Simulation summary

DFT-r2SCAN run on Si2CN4 (Aea2), Ti_C defect finished: distance from the Ti atom to its nearest neighbour, N (charge -1) = 1.78 Å, displacement of the Ti atom from the lattice site (charge -1) = 1.16 Å, distance from the Ti atom to its nearest neighbour, N (charge -2) = 1.77 Å, displacement of the Ti atom from the lattice site (charge -2) = 1.27 Å, distance from the Ti atom to its nearest neighbour, N (charge -3) = 1.84 Å, displacement of the Ti atom from the lattice site (charge -3) = 1.14 Å